Formula  System  Method  Remark  Length of the Cu–H bond [Å]  min. Cu-Cu bond distance [Å]  Maximum bond distance r_max(Cu–Cu) [Å]
clean Cu(100) surface  surface Cu atom (bonded to H and 8 Cu; level with the adsorbate-free surface's top heavy atom; one of 3 alike) beside reacted HCl (split into Cl (on Cu) and H (on Cu)), adsorbed at a surface density of 0.99 × 10¹⁴ per cm²  r2SCAN+rVV10  other products may be lower  1.90  2.47  2.54